First-principles data

Compound; Space group; Theory; Remark; Energy of mixing from Sb2Se3 and Sb2S3 in the Pnma structure [meV/atom]
monoclinic Sb8SeS11; Pm; PBE0; doubtful: it includes the strain energy of another functional's geometry; 3.683
orthorhombic Sb2Se2S; Pnma; LDA; doubtful: it includes the strain energy of another functional's geometry; 8.749